Simulation summary

formula; system; method; angle O-Mo-O [degrees]
gaseous MoO2MeCl; name: chloro(methyl)dioxomolybdenum; ωB97X-D3(BJ); 109